Crystal	Symmetry	Case	Theory	Remark	Minimum Ag–As interatomic distance in charge state 0 [Å]	off-centre displacement of the Ag atom at charge 0 [Å]
luzonite Ga3AlAs4	P-43m	Ag on Ga's site, an ordered alloy	r2SCAN meta-GGA	this charge state isn't settled	2.51	0.08
ordered In0.75Al0.25As	P-43m	point defect Ag(Al), an ordered alloy	r2SCAN+rVV10	this charge state isn't settled	2.52	0.07